{"formula": "Nb2VAl3", "sg": "C2/m, monoclinic", "xc": "DFT-LDA", "remark": "doubtful: it includes the strain energy of another functional's geometry", "energy of mixing from VAl and NbAl in the Cmmm structure [meV/atom]": 8.586}